Simulation summary

## LaMnSbO (P4/nmm, tetragonal)
r2SCAN meta-GGA results
modulus of rigidity (G): 36.6 GPa
Young's modulus of elasticity: 92.3 GPa
negative ratio of transverse to axial strain: 0.26
density ρ: 6.35 g/cm3
bulk modulus: 63.4 GPa
universal elastic anisotropy (A<sub>U</sub>): 0.33

## C12H12BIN8Pb (P-1)
r2SCAN+rVV10 results
m<sub>h</sub>* along [101]: 1.6 mₑ
effective mass of holes at 10° to the ac-plane normal: 32 mₑ
effective hole mass 17° away from the [10−1] direction: 39 mₑ

## GaSbO<sub>3</sub> (Pcca, orthorhombic)
r2SCAN meta-GGA results
a-axis hole effective mass: 0.60 mₑ
hole effective mass along the b axis: 2.0 mₑ
effective hole mass along the crystallographic c axis: 2.4 mₑ

## Y<sub>2</sub>RhAgC (P4/mmm, tetragonal)
r2SCAN meta-GGA results
interband contribution to ε<sub>2</sub> at 0.5 eV: 47
interband contribution to ε<sub>2</sub> at 0.75 eV: 23
interband contribution to ε<sub>2</sub> at 1 eV: 20
interband contribution to ε<sub>2</sub> at 1.25 eV: 17
interband contribution to ε<sub>2</sub> at 1.5 eV: 14
interband contribution to ε<sub>2</sub> at 2 eV: 12

## Ra<sub>2</sub>CuPoO<sub>6</sub> (I4/mmm, tetragonal)
r2SCAN+U results
shortest Cu–O bond length: 2.00 Å
shortest Po–O bond length: 2.02 Å
shortest Ra–O bond length: 2.90 Å

## Sr<sub>4</sub>AsS<sub>2</sub> (Cmcm, orthorhombic)
r2SCAN+rVV10 results
EFG V<sub>zz</sub> (As): -9.65 ×10²¹ V/m²
quadrupole asymmetry parameter for arsenic: 0.88
As quadrupolar coupling constant C<sub>Q</sub> (absolute value): 72.6 MHz
highest zero-field quadrupole resonance frequency of the As nuclei: 40.7 MHz
EFG V<sub>zz</sub> (S): 0.45 ×10²¹ V/m²
quadrupole asymmetry parameter for sulfur: 0.54

## F6 Rh1 Ti1 (#2)
HSE06 hybrid DFT results
largest unsigned sphere-projected magnetic moment among rhodium sites: 0.70 μB

## BaLuGe4N7 (P63mc)
r2SCAN meta-GGA results
shortest Ge–N bond length: 1.82 Å
shortest Lu–N bond length: 2.29 Å
shortest Ba–N bond length: 3.09 Å